Calculated properties

Q: What does r²SCAN-D4//ωB97X-D3(BJ) give for the gas-phase ion-pair formation e⁻ + HNSi → SiN⁺ + H⁻ + e⁻ (parent molecule: iminosilylene) (remark: not checked against measurements)?
A: The thermochemical reaction threshold ΔE(0 K) is 14.75 eV.

Task: estimate the r²SCAN+rVV10//rev-vdW-DF2 result for the cleavage of adsorbed CH3NC(CH3)(O)NCH3 into a surface-bound N,N'-dimethylacetamidinate ligand and one oxygen adatom on Ru(10-15) (Me-amd: N,N'-dimethylacetamidinate) (remark: the same calculation in rev-vdW-DF2 missed its lab check).
Answer: transition-state energy relative to the adsorbed reactant 0.59 eV